First-principles data

1. lautite (CuAsS) (Pnma, orthorhombic): HSE calculated lowest direct bandgap 0.95 eV
2. Ni<sub>3</sub>SmZn<sub>9</sub> (C2/m, no. 12): r²SCAN volume 14.2 Å³ per atom
3. HgGa$_{2}$SnAs$_{4}$ (I$\bar{4}$2m, tetragonal): HSE06+D3 volume 24.5 Å³ per atom
4. Hf$_{4}$C$_{3}$N(01$\bar{1}$8) surface (R$\bar{3}$m, rhombohedral): the study of adsorption in HSE06 (starting from r²SCAN's structures) adsorption energy E$_{ads}$ of H at the HSE06 level -0.35 eV
5. Cu$_{2}$ZnGeSeS$_{3}$ (Cm, monoclinic): r²SCAN+rVV10 volume 19.0 Å³ per atom
6. Li$_{2}$MnGeO$_{4}$ (Pmn2$_{1}$, orthorhombic): r²SCAN+U magnetic moment 0.00 Bohr magnetons per atom
7. Ca$_{3}$Cu$_{12}$PdSn$_{16}$O$_{48}$ (Fmm2, orthorhombic): HSE (remark: the magnetic order is undecided) maximum magnetic moment on an individual atom 1.22 μ_B, J$_{s}$ 0.10 T, E(lowest non-FM order) − E(FM) -1 meV per magnetic atom
8. Ga$_{2}$SbP (P$\bar{4}$m2, tetragonal): r²SCAN+rVV10 magnetic moment 0.00 Bohr magnetons per atom
9. LaAl$_{2}$Ge$_{2}$(10$\bar{1}$2) surface (P$\bar{3}$m1, trigonal): r²SCAN+rVV10 surface energy 0.92 J/m2
10. Y$_{2}$N (P$\bar{3}$m1, trigonal), no spin: rev-vdW-DF2 volume 20.8 Å³ per atom
11. Ag$_{2}$MgSnSe$_{4}$ (I$\bar{4}$2m, tetragonal): r²SCAN+rVV10 ΔE$_{f}$ -0.55 eV/atom
12. NiPd$_{3}$ (I4/mmm, tetragonal): r²SCAN ΔE$_{f}$ 0.02 eV/atom
13. Li$_{4}$FeW$_{2}$SbO$_{12}$ (P1, triclinic), element: O, face: (0 1 0): r²SCAN+U surface oxygen vacancy formation energy 1.27 eV
14. B20 CoGe (P213), (110) surface, no spin: r²SCAN surface energy 1.32 J/m2
15. CuAl2-type AgIn$_{2}$: r²SCAN ρ 8.33 g/cc, energy relative to competing phases 19 meV atom⁻¹, cohesive energy (E$_{coh}$) 2.60 eV/atom, DOS at the Fermi level 0.38 per eV per atom
16. Na$_{2}$PdBr$_{6}$(100) surface (P2$_{1}$/c, monoclinic): r²SCAN+rVV10 surface energy 0.22 J/m2